* Au2InBi (P4/mmm), -2.25% uniaxial strain along [100]: PBEsol+D3 density of electronic states g(E) within roughly 0.2 eV on either side of the Fermi level 0.439 states/eV per atom
* Ni4PdCo3 (C2/m), at 5 GPa: DFT (PBEsol) density of electronic states g(E) within roughly 0.2 eV on either side of the Fermi level 1.104 states/eV per atom, spin polarization P close to the Fermi level -71.46 %, highest spin magnetic moment among all atomic sites 1.703 Bohr magnetons
* Mg3CuO4 (R-3m): PBEsol+U density of electronic states g(E) within roughly 0.2 eV on either side of the Fermi level 0.486 states/eV per atom, spin polarization P close to the Fermi level -100 %, highest spin magnetic moment among all atomic sites 0.550 Bohr magnetons
* SnTi3 (Pm-3m), -0.8% biaxial strain parallel to (001): WC (remark: doubtful: the average over energy may be far from the value at the Fermi level itself, and can even change the other way) density of electronic states g(E) within roughly 0.2 eV on either side of the Fermi level 1.479 states/eV per atom
* Ni2PtRh2Cu3 (Cm): HSEsol density of electronic states g(E) within roughly 0.2 eV on either side of the Fermi level 0.353 states/eV per atom, spin polarization P close to the Fermi level -36.33 %, highest spin magnetic moment among all atomic sites 1.178 Bohr magnetons
* MoIn (P4/nmm): r2SCAN meta-GGA density of electronic states g(E) within roughly 0.2 eV on either side of the Fermi level 0.451 states/eV per atom
* Ni5PdIn2 (I4/mmm): DFT (PBEsol) density of electronic states g(E) within roughly 0.2 eV on either side of the Fermi level 1.020 states/eV per atom, spin polarization P close to the Fermi level -47.15 %, polycrystalline shear modulus in the Voigt-Reuss-Hill approximation 69.32 GPa, E_VRH 183.9 GPa, C11 290.8 GPa, C12 94.10 GPa
* Pb6ZnBa (P4/mmm), in the BaZnIn6 lattice: DFT (PBEsol) (remark: doubtful) density of electronic states g(E) within roughly 0.2 eV on either side of the Fermi level 0.400 states/eV per atom